According to r2SCAN+rVV10, RbNiNpSe3 (P2_1/m) has an electric field gradient V_zz at Rb of -2.60 ×10²¹ V/m², an asymmetry parameter of the electric field gradient at Rb of 0.33, a magnitude of the Rb quadrupole coupling constant of 8.38 MHz, a highest-frequency Rb NQR line of 4.26 MHz, an electric field gradient V_zz at Ni of 3.91 ×10²¹ V/m² and an asymmetry parameter of the electric field gradient at Ni of 0.84.